Simulation summary

Calculations on ordered Zn0.75Cd0.25S0.25Se0.5Te0.25 in Ima2 with B3LYP (remark: doubtful: it includes the strain energy of another functional's geometry) yield an alloy formation enthalpy from the Amm2 parent compounds Cd4SSe2Te and Zn4SSe2Te of 13.50 meV/atom. Calculations on ordered Zn0.125Cd0.875S0.25Se0.5Te0.25 in Imm2 with vdW-DF3-opt1 (remark: doubtful: it includes the strain energy of another functional's geometry) yield an alloy formation enthalpy from the Amm2 parent compounds Cd4SSe2Te and Zn4SSe2Te of 20.46 meV/atom.